* V3PtB4 (#47), +1.5% biaxial strain parallel to (001): SOGGA calculated band gap 0.00 eV
* MoNi2Ag (#123): LDA (remark: doubtful: it includes the strain energy of another functional's geometry) energy of formation 0.11 eV per atom
* NbV2S2Se4 (#156), spin polarization neglected: rev-vdW-DF2 energy relative to the ferromagnetic start 48.08 meV per V atom
* Hf2Ni4ZnGa (#164), under uniaxial strain of +1.6% in the [1-100] direction, other dimensions fixed: PBEsol reflectance at 589 nm 47.18 %, refractive index at 589 nm 2.720, extinction coefficient at 589 nm 2.600, refractive index at 193 nm 1.304, extinction coefficient at 193 nm 2.257